First-principles data

r2SCAN, of the electrons alone, at long wavelengths gives TlI (space group Cmcm) a n_max − n_min of 0.116 and a real part of the refractive index of 2.527. In the lab, it shows a refractive index of 2.78 (at 550 nm).
HSE06, of the electrons alone, at long wavelengths gives trigonal rubidium scandium double tungstate (RbScW2O8) (space group P-3m1, trigonal) a n_max − n_min of 0.043 and a real part of the refractive index of 1.644.
r2SCAN, of the electrons alone, at long wavelengths predicts that HfS2 (space group Pnma) has a n_max − n_min of 0.089 and a real part of the refractive index of 3.341. In the lab, HfS2 (P-3m1) shows a refractive index of 2.49.
r2SCAN, of the electrons alone, at long wavelengths gives tetragonal Pb2ThSe4 (space group I-42d, tetragonal) a n_max − n_min of 0.158 and a real part of the refractive index of 3.547.